Calculated properties

formula & symmetry & method & lattice constant a [Å] & lattice constant c [Å] \\
\hline
tetragonal Ba₄MgIn & P4/mmm & r²SCAN & 4.347 & 15.63 \\